Computed values

formula	space group	system	method	remark	result
RuCu8	I4/mmm	-	MACE-MPA-0 (machine-learned potential)	-	formation energy 0.12 eV per atom
CuSnO3	R-3	-	TASK	-	total magnetic moment per atom 0.20 μ_B/atom
Hf3Zr13W2P18	C2	near configuration	r2SCAN meta-GGA	doubtful	E_int of the pair (< 0 for attraction) -0.152 eV
MgY3Zn4	R-3m	point defect Y_Zn⁰ (14-fold site), 32 atoms/cell	r2SCAN meta-GGA	-	DOS near EF (about ±0.4 eV) 0.642 states/eV per atom